First-principles data

According to PBEsol, a neutral Ga vacancy (site 2 of 3) in Ga3Al3PAs5 (space group P1) (24-atom cell, from the pure elements) (remark: doubtful) has a defect formation energy of 3.22 eV. According to r²SCAN, neutral Al on the Ga site in ordered Ga0.5Al0.5N (space group P4/nmm, no. 129) (32-atom cell, from the pure elements) has a defect formation energy of -2.54 eV. According to optB88-vdW, neutral Au on the Si site in LaAuSi (space group P6_3mc, no. 186) (24-atom cell, from the pure elements) (remark: doubtful: it includes the strain energy of another functional's geometry) has a defect formation energy of 0.69 eV. According to vdW-DF2, a neutral Ni vacancy (site 1 of 4) in PtNi4CuAl6 (space group P4mm) (24-atom cell, from the pure elements) (remark: doubtful: it includes the strain energy of another functional's geometry) has a defect formation energy of 0.67 eV.